Calculated properties

amorphous MoO$_{3}$ slab with a surface OH density of 4.1 per nm², modeling the native oxide on molybdenum, reaction O-H* + SiMe3(NMe2) → O-SiMe3* + HNMe2 (SiMe3(NMe2) = (dimethylamino)trimethylsilane), lateral cell area: 1.46 nm² | rev-vdW-DF2//r2SCAN+rVV10 (remark: r2SCAN+rVV10 missed its lab check on barriers; a lower, reacted state exists; an electron probably moves on adsorption; from a constrained structure, not a true saddle; one patch of a glass that a learned potential made; the adsorbed molecule is an ion) | activation energy from the adsorbed state: 0.33 eV
SiO$_{2}$ on the polar planes of GaN, Si atom (bonded to 4 O at 1.60 to 1.63 Å; 1.5 Å from the defect's centre; 5.1 Å into the amorphous SiO2 from the interface at the Ga face (0001) of GaN) at an O vacancy (charge +2; 4.4 Å into the amorphous SiO2 from the interface at the Ga face (0001) of GaN) in a stack | r2SCAN ΔSCF on HSE06 geometries (remark: atoms' shifts narrowly missed their lab check; one small model of the interface; includes a wider rearrangement of the stack; atoms move off their sites; the defect has rebonded away from its first site; the frozen core made Si's shifts 12% too large in test molecules) | Si 2p chemical shift from the average binding energy in the bulk-like region of the amorphous SiO$_{2}$ in the absence of the defect: 0.61 eV
SiH$_{2}$Cl$_{2}$ + SiH$_{3}$N(CH$_{3}$)$_{2}$ → SiHCl$_{2}$N(CH$_{3}$)$_{2}$ + SiH$_{4}$ (gas-phase ligand exchange) | transition-state theory with Eckart tunneling on ωB97M-V//ωB97X-D3(BJ) (remark: not checked against measurements; part of the path wasn't followed, so the barrier may be higher) | base-10 logarithm of the limiting high-pressure rate constant k$_{∞}$ in cm³ molecule⁻¹ s⁻¹ at 100 °C: -26.2 | base-10 logarithm of the limiting high-pressure rate constant k$_{∞}$ in cm³ molecule⁻¹ s⁻¹ at 200 °C: -24.0 | base-10 logarithm of the limiting high-pressure rate constant k$_{∞}$ in cm³ molecule⁻¹ s⁻¹ at 300 °C: -22.5 | base-10 logarithm of the limiting high-pressure rate constant k$_{∞}$ in cm³ molecule⁻¹ s⁻¹ at 400 °C: -21.5
monoclinic ZrO$_{2}$ (P21/c) alloyed with Si at 6.25% of the metal sites, Zr$_{30}$Si$_{2}$O$_{64}$ SQS supercell, one configuration, matched to the polar phase's (111) plane at +2% biaxial strain, own lowest-energy orientation | DFT-LDA (remark: not checked against measurements) | direction-averaged clamped-strain static permittivity: 20.3 | ε$_{⊥}$ at constant strain (long axis ≈55°, twofold axis ≈55° to the film normal, normal within the obtuse monoclinic angle): 20.8 | mean optical dielectric constant: 5.35 | smallest principal component of the clamped static dielectric tensor: 17.1 | intermediate principal low-frequency dielectric constant at constant strain, ionic plus electronic: 21.5 | highest principal static relative permittivity at constant strain: 22.4
initially bare a-Al$_{2}$O$_{3}$ after replacement of 7.2 O/nm² with F (2 F per O replaced), reaction O(surface) + 2 HF(g) → 2 F(surface) + H2O(g), lateral cell area of 1.11 nm² | RPBE//r2SCAN+rVV10 (remark: not checked against measurements; a rebuilt layer, which a real surface needn't reach; one patch of a glass that a learned potential made; the slab may be too thin) | mean energy change of the reaction on going from zero to this coverage: -1.52 eV | average ΔE of reaction over the coverage range from 5.4 per nm² to the present coverage: -0.86 eV
Cu (Fm-3m), free-standing 1.45 nm thick (111) film, 7 atomic layers, 300 K, current along [1-21] | RPBE on rescaled r2SCAN geometries (remark: not checked against measurements) | G$_{ball}$/W (ΔE$_{F}$ = -0.2 eV): 19.7 G₀/nm | G$_{ball}$/W (ΔE$_{F}$ = -0.1 eV): 20.1 G₀/nm | G$_{ball}$/W (ΔE$_{F}$ = +0.1 eV): 20.6 G₀/nm | G$_{ball}$/W (ΔE$_{F}$ = +0.2 eV): 20.6 G₀/nm
reaction Ru(C2H5)Cp(CO)2* + O* → Ru(CH3CH)Cp(CO)2* + OH* on Ru(0001) | optB88-vdW//rev-vdW-DF2 (remark: this method puts whole depositions too far uphill) | reaction energy with each species adsorbed separately: 0.22 eV
a-HfO$_{2}$ (6.7 OH/nm²), reaction O-H* + SiMe2(NMe2)2 → O-SiMe2(NMe2)* + HNMe2 (SiMe2(NMe2)2 = bis(dimethylamino)dimethylsilane), lateral cell area: 1.19 nm² | ωB97M-V//r2SCAN+rVV10 (remark: not checked against measurements; one patch of a glass that a learned potential made; other bonds change too) | energy of the separated products relative to the separated reactants: -0.78 eV | by-product desorption energy: 0.59 eV
gaseous InF2(NH2), name: amidodifluoroindium | binary-encounter-Bethe (BEB) theory on Hartree-Fock orbitals with an ωB97M-V threshold (remark: not checked against measurements) | Maxwellian electron-impact ionization rate coefficient at T$_{e}$ = 2 eV: 7.2e-17 m³/s | Maxwellian electron-impact ionization rate coefficient at T$_{e}$ = 3 eV: 7.2e-16 m³/s | Maxwellian electron-impact ionization rate coefficient at T$_{e}$ = 5 eV: 5.8e-15 m³/s | Maxwellian electron-impact ionization rate coefficient at T$_{e}$ = 10 eV: 3.8e-14 m³/s
T-phase (P42/nmc) ZrO$_{2}$ (101) film with 5 layers of metal ions and vacuum on both sides, indexed with a = 3.6 Å, b = 3.6 Å, c = 5.2 Å, 2 × (O → NH) per 45 Å² on each surface | r2SCAN+rVV10 (remark: not checked against measurements) | specific surface energy (mean of both faces, relative to the crystal and free NH3 and H2O at 0 K): 2.18 J m-2 | E$_{form}$ referenced to monoclinic P21/c bulk and free molecular NH$_{3}$ and H$_{2}$O at 0 K: 680.0 meV per cation | E(parent bulk) − E(monoclinic P21/c bulk): 60.9 meV per cation | substitution energy relative to the clean slab, per O replaced by NH, with NH$_{3}$ as reactant and H$_{2}$O as by-product (negative if exothermic): 1.022 eV
amorphous In-Ga-Zn oxide (In:Ga:Zn = 3:1:1), hydroxyl's O at interstitial H (charge +1) | LAK ΔSCF on r2SCAN geometries (remark: a learned potential made the glass; some sites include a lasting rearrangement of the glass) | intersite spread in the chemical shift of the O 1s photoelectron binding energy (1σ, 16 sites): 0.42 eV
gaseous IrCp(CO)(NCMe), NCMe: acetonitrile | PBE0-D3(BJ) | d$_{min}$(Ir-C), central atom to ligand: 1.819 Å | longest Ir–C distance from central atom to ligand: 2.301 Å | d_Ir-N (central atom-ligand bond): 1.947 Å | q(Ir) of the central atom, IAO: 0.60 e | Q$_{Bader}$ of the central Ir: 0.58 e